Simulation summary

Within r2SCAN meta-GGA, NaLaC2O6 (Pmc21) is found to have an RMS atomic displacement (Na, a axis, 298 K) of 0.106 Å, a root mean square displacement (RMSD) of Na along the crystallographic b axis at 298 K of 0.141 Å, an rms thermal displacement of Na atoms parallel to c at 298 K of 0.119 Å, an RMS atomic displacement (La, a axis, 298 K) of 0.077 Å, a root mean square displacement (RMSD) of La along the crystallographic b axis at 298 K of 0.074 Å and an rms thermal displacement of La atoms parallel to c at 298 K of 0.077 Å.
Within r2SCAN meta-GGA, PrBi2O4Br (P4/mmm) is found to have an rms thermal displacement of Br atoms parallel to c at 298 K of 0.133 Å and an rms displacement of Br perpendicular to c at 298 K of 0.129 Å.
Within r2SCAN meta-GGA, KNd2NbO6 (C2/m) is found to have an RMS atomic displacement (Nb, a axis, 298 K) of 0.064 Å, a root mean square displacement (RMSD) of Nb along the crystallographic b axis at 298 K of 0.064 Å, an rms thermal displacement of Nb atoms parallel to c at 298 K of 0.061 Å, an RMS atomic displacement (O, a axis, 298 K) of 0.084 Å, a root mean square displacement (RMSD) of O along the crystallographic b axis at 298 K of 0.085 Å and an rms thermal displacement of O atoms parallel to c at 298 K of 0.090 Å.
potassium bromoplatinite (P4/mmm) was studied in r2SCAN+rVV10, where its rms thermal displacement of K atoms parallel to c at 298 K equals 0.152 Å, its rms displacement of K perpendicular to c at 298 K equals 0.177 Å, its rms thermal displacement of Pt atoms parallel to c at 298 K equals 0.145 Å, its rms displacement of Pt perpendicular to c at 298 K equals 0.132 Å, its rms thermal displacement of Br atoms parallel to c at 298 K equals 0.182 Å and its rms displacement of Br perpendicular to c at 298 K equals 0.143 Å.